crystal; space group; system; method; remark; result
orthorhombic nickel monosilicide; Pnma, No. 62; indium impurity atoms dissolved, chemical potentials bounded by the elemental phases or spontaneous vacancy formation, competing compounds not considered; DFT (r2SCAN); not checked against measurements; "activation energy for interstitial diffusion at equilibrium under Ni-rich conditions, referenced to the most stable site 5.30 eV; activation energy for interstitial diffusion at equilibrium under Si-rich conditions, referenced to the most stable site 4.36 eV"
cubic cobalt disilicide; Fm3̄m, No. 225; germanium impurity atoms dissolved, chemical potentials bounded by the elemental phases or spontaneous vacancy formation, competing compounds not considered; optB86b-vdW on r²SCAN geometries; "not checked against measurements; a lower, disordered structure isn't counted; this route is in doubt"; "activation energy for interstitial diffusion at equilibrium under Co-rich conditions, referenced to the most stable site 4.74 eV; activation energy for interstitial diffusion at equilibrium under Si-rich conditions, referenced to the most stable site 4.07 eV"
Ta2C; P-3m1; dissolved Ni, rich limits set by the pure elements or spontaneous vacancies, ignoring other compounds; DFT (r2SCAN); not checked against measurements; "activation energy for interstitial diffusion at equilibrium under Ta-rich conditions, referenced to the most stable site 3.36 eV; activation energy for interstitial diffusion at equilibrium under C-rich conditions, referenced to the most stable site 4.46 eV"
trigonal tantalum heminitride; P3̄1m, No. 162; ruthenium impurity atoms dissolved, chemical potentials bounded by the elemental phases or spontaneous vacancy formation, competing compounds not considered; PBEsol on r²SCAN geometries; "not checked against measurements; a lower, disordered structure isn't counted; this route is in doubt"; "activation energy for interstitial diffusion at equilibrium under Ta-rich conditions, referenced to the most stable site 5.25 eV; activation energy for interstitial diffusion at equilibrium under N-rich conditions, referenced to the most stable site 6.83 eV"
trigonal tungsten hemicarbide; P3̄1m, No. 162; silver impurity atoms dissolved, chemical potentials bounded by the elemental phases or spontaneous vacancy formation, competing compounds not considered; DFT (r2SCAN); not checked against measurements; "activation energy for interstitial diffusion at equilibrium under W-rich conditions, referenced to the most stable site 5.24 eV; activation energy for interstitial diffusion at equilibrium under C-rich conditions, referenced to the most stable site 5.28 eV"
hexagonal tantalum(III) nitride; P6̄m2, No. 187; ruthenium impurity atoms dissolved, chemical potentials bounded by the elemental phases or spontaneous vacancy formation, competing compounds not considered; RPBE on r²SCAN geometries; not checked against measurements; "activation energy for interstitial diffusion at equilibrium under Ta-rich conditions, referenced to the most stable site 9.15 eV; activation energy for interstitial diffusion at equilibrium under N-rich conditions, referenced to the most stable site 11.04 eV"
cubic hafnium(III) nitride; Fm3̄m, No. 225; tantalum impurity atoms dissolved, chemical potentials bounded by the elemental phases or spontaneous vacancy formation, competing compounds not considered; RPBE on r²SCAN geometries; not checked against measurements; "activation energy for interstitial diffusion at equilibrium under Hf-rich conditions, referenced to the most stable site 11.51 eV; activation energy for interstitial diffusion at equilibrium under N-rich conditions, referenced to the most stable site 12.27 eV"
WC; P-6m2; dissolved Co, rich limits set by the pure elements or spontaneous vacancies, ignoring other compounds; RPBE on r²SCAN geometries; not checked against measurements; "activation energy for interstitial diffusion at equilibrium under W-rich conditions, referenced to the most stable site 6.01 eV; activation energy for interstitial diffusion at equilibrium under C-rich conditions, referenced to the most stable site 6.42 eV"
tetragonal moly disilicide; I4/mmm, No. 139; nickel impurity atoms dissolved, chemical potentials bounded by the elemental phases or spontaneous vacancy formation, competing compounds not considered; RPBE on r²SCAN geometries; "not checked against measurements; may not be converged with the cell's size; this route is in doubt"; "activation energy for interstitial diffusion at equilibrium under Mo-rich conditions, referenced to the most stable site 4.38 eV; activation energy for interstitial diffusion at equilibrium under Si-rich conditions, referenced to the most stable site 4.46 eV"
cubic columbium; Im3̄m, No. 229; ruthenium impurity atoms dissolved; RPBE on r²SCAN geometries; the same calculation in r2SCAN missed its lab check; equilibrium interstitial diffusion activation energy Q, measured from its lowest-energy site 3.49 eV
trigonal niobium subnitride; P3̄1m, No. 162; copper impurity atoms dissolved, chemical potentials bounded by the elemental phases or spontaneous vacancy formation, competing compounds not considered; DFT (r2SCAN); not checked against measurements; "activation energy for interstitial diffusion at equilibrium under Nb-rich conditions, referenced to the most stable site 2.86 eV; activation energy for interstitial diffusion at equilibrium under N-rich conditions, referenced to the most stable site 4.44 eV"
hexagonal pentatitanium trisilicide; P6₃/mcm, No. 193; copper impurity atoms dissolved, chemical potentials bounded by the elemental phases or spontaneous vacancy formation, competing compounds not considered; DFT (r2SCAN); not checked against measurements; "activation energy for interstitial diffusion at equilibrium under Ti-rich conditions, referenced to the most stable site 1.50 eV; activation energy for interstitial diffusion at equilibrium under Si-rich conditions, referenced to the most stable site 1.08 eV"
tetragonal Nb₄N₃; I4/mmm, No. 139; ruthenium impurity atoms dissolved, chemical potentials bounded by the elemental phases or spontaneous vacancy formation, competing compounds not considered; RPBE on r²SCAN geometries; not checked against measurements; "activation energy for interstitial diffusion at equilibrium under Nb-rich conditions, referenced to the most stable site 5.96 eV; activation energy for interstitial diffusion at equilibrium under N-rich conditions, referenced to the most stable site 7.33 eV"
tetragonal Ta₄N₃; I4/mmm, No. 139; ruthenium impurity atoms dissolved, ordered compound, chemical-potential bounds set by the pure elements or by vacancy formation energy reaching zero, other compounds ignored; RPBE on r²SCAN geometries; "not checked against measurements; this route is in doubt"; "activation energy for interstitial diffusion at equilibrium under Ta-rich conditions, referenced to the most stable site 6.44 eV; activation energy for interstitial diffusion at equilibrium under N-rich conditions, referenced to the most stable site 6.53 eV"
cubic elemental tantalum; Im3̄m, No. 229; silicon impurity atoms dissolved; RPBE on r²SCAN geometries; the same calculation in r2SCAN missed its lab check; equilibrium interstitial diffusion activation energy Q, measured from its lowest-energy site 3.11 eV
TiSi2; Fddd; dissolved Ta, rich limits set by the pure elements or spontaneous vacancies, ignoring other compounds; PBEsol on r²SCAN geometries; "not checked against measurements; a lower, disordered structure isn't counted; this route is in doubt"; "activation energy for interstitial diffusion at equilibrium under Ti-rich conditions, referenced to the most stable site 4.38 eV; activation energy for interstitial diffusion at equilibrium under Si-rich conditions, referenced to the most stable site 6.39 eV"
hexagonal zirconium boride; P6/mmm, No. 191; ruthenium impurity atoms dissolved, chemical potentials bounded by the elemental phases or spontaneous vacancy formation, competing compounds not considered; RPBE on r²SCAN geometries; "not checked against measurements; may not be converged with the cell's size; this route is in doubt"; "activation energy for interstitial diffusion at equilibrium under Zr-rich conditions, referenced to the most stable site 6.84 eV; activation energy for interstitial diffusion at equilibrium under B-rich conditions, referenced to the most stable site 9.61 eV"
cubic titanium(IV) carbide; Fm3̄m, No. 225; ruthenium impurity atoms dissolved, chemical potentials bounded by the elemental phases or spontaneous vacancy formation, competing compounds not considered; optB86b-vdW on r²SCAN geometries; not checked against measurements; "activation energy for interstitial diffusion at equilibrium under Ti-rich conditions, referenced to the most stable site 6.82 eV; activation energy for interstitial diffusion at equilibrium under C-rich conditions, referenced to the most stable site 7.69 eV"
cubic zirconium(III) nitride; Fm3̄m, No. 225; titanium impurity atoms dissolved, chemical potentials bounded by the elemental phases or spontaneous vacancy formation, competing compounds not considered; DFT (r2SCAN); not checked against measurements; "activation energy for interstitial diffusion at equilibrium under Zr-rich conditions, referenced to the most stable site 8.94 eV; activation energy for interstitial diffusion at equilibrium under N-rich conditions, referenced to the most stable site 11.16 eV"
tetragonal dimolybdenum nitride; I4₁/amd, No. 141; tungsten impurity atoms dissolved, chemical potentials bounded by the elemental phases or spontaneous vacancy formation, competing compounds not considered; optB86b-vdW on r²SCAN geometries; "not checked against measurements; the host's order may not be its lowest; the perfect host can distort, which makes this less sure; a lower, rearranged form of the interstitial may be missing; this route is in doubt"; "activation energy for interstitial diffusion at equilibrium under Mo-rich conditions, referenced to the most stable site 7.90 eV; activation energy for interstitial diffusion at equilibrium under N-rich conditions, referenced to the most stable site 8.15 eV"
orthorhombic molybdenum hemicarbide; Pbcn, No. 60; tungsten impurity atoms dissolved, chemical potentials bounded by the elemental phases or spontaneous vacancy formation, competing compounds not considered; optB86b-vdW on r²SCAN geometries; "not checked against measurements; this route is in doubt"; "activation energy for interstitial diffusion at equilibrium under Mo-rich conditions, referenced to the most stable site 6.75 eV; activation energy for interstitial diffusion at equilibrium under C-rich conditions, referenced to the most stable site 7.03 eV"
tetragonal dititanium nitride; P4₂/mnm, No. 136; silver impurity atoms dissolved, chemical potentials bounded by the elemental phases or spontaneous vacancy formation, competing compounds not considered; RPBE on r²SCAN geometries; not checked against measurements; "activation energy for interstitial diffusion at equilibrium under Ti-rich conditions, referenced to the most stable site 1.82 eV; activation energy for interstitial diffusion at equilibrium under N-rich conditions, referenced to the most stable site 3.60 eV"
hexagonal tantalum disilicide; P6₂22, No. 180; titanium impurity atoms dissolved, chemical potentials bounded by the elemental phases or spontaneous vacancy formation, competing compounds not considered; DFT (r2SCAN); not checked against measurements; "activation energy for interstitial diffusion at equilibrium under Ta-rich conditions, referenced to the most stable site 5.53 eV; activation energy for interstitial diffusion at equilibrium under Si-rich conditions, referenced to the most stable site 6.91 eV"
Ta4N5; I4/m; dissolved Ag, rich limits set by the pure elements or spontaneous vacancies, ignoring other compounds; PBEsol on r²SCAN geometries; "not checked against measurements; this route is in doubt"; "activation energy for interstitial diffusion at equilibrium under Ta-rich conditions, referenced to the most stable site 6.19 eV; activation energy for interstitial diffusion at equilibrium under N-rich conditions, referenced to the most stable site 6.07 eV"
IrO2; P42/mnm; dissolved Al, rich limits set by the pure elements or spontaneous vacancies, ignoring other compounds; PBEsol on r²SCAN geometries; not checked against measurements; "activation energy for interstitial diffusion at equilibrium under Ir-rich conditions, referenced to the most stable site 5.34 eV; activation energy for interstitial diffusion at equilibrium under O-rich conditions, referenced to the most stable site 7.99 eV"
NbN; P-6m2; dissolved Mo, rich limits set by the pure elements or spontaneous vacancies, ignoring other compounds; optB86b-vdW on r²SCAN geometries; not checked against measurements; "activation energy for interstitial diffusion at equilibrium under Nb-rich conditions, referenced to the most stable site 12.06 eV; activation energy for interstitial diffusion at equilibrium under N-rich conditions, referenced to the most stable site 14.73 eV"
Ti; P63/mmc; dissolved Co; RPBE on r²SCAN geometries; "the same calculation in r2SCAN missed its lab check; this route is in doubt"; equilibrium interstitial diffusion activation energy Q, measured from its lowest-energy site 0.83 eV
cubic titanium(III) nitride; Fm3̄m, No. 225; sodium impurity atoms dissolved, chemical potentials bounded by the elemental phases or spontaneous vacancy formation, competing compounds not considered; RPBE on r²SCAN geometries; not checked against measurements; "activation energy for interstitial diffusion at equilibrium under Ti-rich conditions, referenced to the most stable site 8.36 eV; activation energy for interstitial diffusion at equilibrium under N-rich conditions, referenced to the most stable site 10.13 eV"
tetragonal tungsten silicide; I4/mmm, No. 139; aluminum impurity atoms dissolved, chemical potentials bounded by the elemental phases or spontaneous vacancy formation, competing compounds not considered; RPBE on r²SCAN geometries; "not checked against measurements; may not be converged with the cell's size; this route is in doubt"; "activation energy for interstitial diffusion at equilibrium under W-rich conditions, referenced to the most stable site 7.09 eV; activation energy for interstitial diffusion at equilibrium under Si-rich conditions, referenced to the most stable site 6.64 eV"
hexagonal zirconium; P6₃/mmc, No. 194; silver impurity atoms dissolved; DFT (r2SCAN); this method missed its lab check; equilibrium interstitial diffusion activation energy Q, measured from its lowest-energy site 2.45 eV
hexagonal molybdenum monophosphide; P6̄m2, No. 187; copper impurity atoms dissolved, chemical potentials bounded by the elemental phases or spontaneous vacancy formation, competing compounds not considered; DFT (r2SCAN); not checked against measurements; "activation energy for interstitial diffusion at equilibrium under Mo-rich conditions, referenced to the most stable site 4.02 eV; activation energy for interstitial diffusion at equilibrium under P-rich conditions, referenced to the most stable site 4.29 eV"